DFT results

PBEsol on r2SCAN+rVV10 geometries predicts that a free-standing (001) film of 6 cation layers cut from tetragonal (P42/nmc) ZrO2 (indexed on a 3.6 × 3.6 × 5.2 Å cell, with 2 H2O taken up on each face per 26 Å² cell) (remark: not checked against measurements) has a ΔE_bulk of the parent phase relative to the m-phase (P21/c) of 78.7 meV per cation.
PBEsol on r2SCAN+rVV10 geometries predicts that an unsupported 8-cation-layer HfO2 (110) slab cleaved from the tetragonal P42/nmc phase (indexed on a 3.6 × 3.6 × 5.2 Å cell, bare) (remark: not checked against measurements) has a ΔE_bulk of the parent phase relative to the m-phase (P21/c) of 134.8 meV per cation.